Computed values

AgIrCu2 (C2/m)
functional: TPSS
remark: doubtful: it includes the strain energy of another functional's geometry
formation enthalpy: 0.24 eV atom⁻¹

PtCuW2 (Pmm2)
functional: r2SCAN
ρ: 17.74 g cm⁻³
avg. NN distance rNN: 2.678 Å
a-axis length: 2.708 Å
b-axis lattice constant: 4.425 Å
unit cell dimension c: 4.894 Å
average nearest-neighbor distance at the 12-coordinate Cu site: 2.741 Å

GaTh (Pnma)
functional: PET-OMat-S (machine-learned potential)
formation enthalpy: -0.53 eV atom⁻¹

Ti3PbSr2O9 (P4/mmm), (001) biaxial strain, ε = -0.5%
functional: PET-MAD-S 1.6 (machine-learned potential)
volume per atom: 11.9 Å³/atom

CsAsBr4 (Cmmm), using the CsAsI4 cell parameters
functional: HSE06@PBE
computed band gap Eg: 2.20 eV

Ga2AsBr (R3m)
functional: rev-vdW-DF2
remark: without LO-TO splitting
highest-frequency Γ mode without LO–TO splitting: 267 cm⁻¹

Li2SiO3 (Cmc2_1)
functional: HSE06@PBE
computed Eg (direct): 7.408 eV

vacancy-ordered double perovskite SnCs2Cl6
functional: LDA
compression modulus: 19 GPa